DFT results

RPBE//r2SCAN+rVV10 run on H-covered Si(110) surface, apart from the reacting sites, reaction PH3(g) → PH2* + H* (dissociative adsorption; PH2 goes to the Si atom and H to the Ge atom) at two bonded surface atoms (bare Si and bare Ge), 1.25 nm² cell (remark: not checked against measurements) finished: binding energy before reaction (negative if bound) = -0.43 eV, ΔE_rxn from the separated reactants to the product = -1.22 eV